Calculated properties

second transition state in the aqueous cleavage of the Si-O bond of Si(OH)3-OB(OH)3⁻ (a cluster model of borosilicate glass) by water (helped by NH3), 3 further explicit waters, etchant at 1 mol/L, associative path; at this point: H transfer by B3LYP-D4/C-PCM -> Si(central)–O(leaving) bond length 1.799 Å, magnitude of the imaginary vibrational frequency 830 1/cm
third transition state in the aqueous cleavage of the Si-O bond of Si-OH at a corner of the cage Si4O6, whose other corners bear H (a cluster model of SiO2) by OH⁻, 3 further explicit waters, etchant at 1 mol/L, associative path; at this point: Si-O breaks by B3LYP-D4/C-PCM -> Si(central)–O(leaving) bond length 2.490 Å, magnitude of the imaginary vibrational frequency 73 1/cm
first intermediate in the aqueous cleavage of the Si-O bond of Si(OSiH3)2(CH3)-OSiH3 (a cluster model of a low-k organosilicate) by HF with H3O⁺, 3 further explicit waters, etchant at 1 mol/L, its parts already together, associative path; at this point: adduct by B3LYP-D4/C-PCM -> Si(central)–O(leaving) bond length 1.802 Å, interatomic distance between Si and F in the new bond 1.875 Å, angle of the new bond relative to the bond to the leaving group 176 deg
INT3 of HF<sub>2</sub>⁻ attack on the Si-O bond of the Si(OSiH<sub>3</sub>)F<sub>2</sub>-OSiH<sub>3</sub> cluster model of SiO<sub>2</sub> in aqueous solution, 6 further explicit waters, etchant at 1 mol/L, associative path; at this point: adduct by B3LYP-D4/C-PCM -> Si(central)–O(leaving) bond length 1.895 Å
third transition state in the aqueous cleavage of the Si-O bond of Si(OSi(OH)3)2F-OSi(OH)3 (a cluster model of SiO2) by OH⁻, 3 further explicit waters, etchant at 1 mol/L, associative path; at this point: Si-O breaks by B3LYP-D4/C-PCM -> Si(central)–O(leaving) bond length 2.268 Å, magnitude of the imaginary vibrational frequency 170 1/cm
the second transition state in the aqueous cleavage of the Si-O bond of Si(OH)3-OSi(OSiH3)3 (a cluster model of SiO2) by H3PO4, 3 further explicit waters, etchant at 1 mol/L, associative path; at this point: H transfer by B3LYP-D4/C-PCM -> Si(central)–O(leaving) bond length 1.849 Å, magnitude of the imaginary vibrational frequency 539 1/cm
the gas-phase protolysis SiF2(OH)2 + H2O → SiF(OH)3 + HF by ωB97X-D3(BJ) -> Si–O internuclear separation for the new bond in the first-listed product 1.63 Å, Mayer bond order (MBO) of the newly formed Si–O bond in the first product 1.25, Si Hirshfeld charge (first product) 0.59 e, length of the newly formed H–F bond in the second product 0.93 Å, second-product Mayer bond order for the newly created H–F bond 0.97